Computed values

At the r2SCAN meta-GGA level, Br in an interstitial position (Br_i) in Ru2Al3 [I4/mmm] (minimum-energy Br site, neighbors: 2 Al and 4 Ru, with Al dislodged from host lattice sites) shows a q_Bader(Br) of -0.81 e and a volume of the Br atom's Bader basin of 16.1 Å3.